| formula | symmetry | method | result | experimental value |
|---|---|---|---|---|
| cubic VCr₃ | Fm3̄m, #225 | r2SCAN | V/N 12.8 Å3/atom | - |
| UB2 | P6/mmm | PBE | D_calc 13.02 g/cm3; E_compound − E_competing phases -162 meV per atom; atomization energy per atom 6.85 eV/atom; DOS(EF) 0.83 per eV per atom | density 12.71 g/cm³ (AlB2 type, theoretical (X-ray) density), cohesive energy 430.3 kcal/mol, or 6.22 eV per atom (derived from formation enthalpy at 298 K) |
| AuGa | P63/mmc | r2SCAN | formation energy -0.19 eV/atom | - |
| PbCl2-type barium chloride | - | r2SCAN | D_calc 3.89 g/cm3; E_compound − E_competing phases -2876 meV per atom; atomization energy per atom 4.49 eV/atom | density 3.86 g/cm³ (anhydrous), cohesive energy 1282 kJ/mol (298.15 K, enthalpy of atomisation at 298 K) |
| rhombohedral thallium(I) oxide (Tl₂O) | R3̄m, #166 | r2SCAN+rVV10 | Debye sound velocity 1.26 km s⁻¹; maximum sound velocity over all directions 2.44 km s⁻¹; minimum sound velocity over all directions 0.96 km s⁻¹; Zac (polycrystalline) 22.0 MRayl; Cahill's glass limit of the phonon thermal conductivity at 300 K 0.30 W/m-K | - |
| orthorhombic Sr₂CdBi₂ | Cmc2₁, #36 | r2SCAN+rVV10 | V/N 34.9 Å3/atom | - |
| monoclinic Pm₄Lu₂O₉ | Cm, #8 | r2SCAN | formation energy -3.72 eV/atom | - |
| orthorhombic Ti₂NiCu | Pmma, #51 | PBE | formation energy -0.23 eV/atom | - |
| tetragonal V₂Fe₄ZnSn | P4/mmm, #123 | r2SCAN | formation energy 0.04 eV/atom | - |
| orthorhombic Al₂VO₄(PO₄) | P222₁, #17 | r2SCAN+U | formation energy -2.84 eV/atom | - |
| orthorhombic KTiF₄ | Amm2, #38 | r2SCAN+U | theoretical smallest direct gap 2.26 eV | - |
| orthorhombic YIn₂N₃ | Cmc2₁, #36 | r2SCAN | D_calc 6.10 g/cm3; E_compound − E_competing phases 83 meV per atom; atomization energy per atom 4.52 eV/atom | - |